Computed values

- Fe₂Y₃Ge₇ (space group P2/m), neutral iron self-interstitial (Feᵢ), 24-atom host supercell, chemical potentials taken from the elemental phases: r2SCAN defect formation enthalpy ΔHf 1.81 eV